With Independent particles on r²SCAN's bands, we obtain for the magnesium zinc oxide MgZn2O3 (space group #160) (gap: 3.96, wavelength: 222) a photon energy at which absorption reaches 1 per μm of 3.97 eV and a long-wave refractive index by independent particles of 1.77.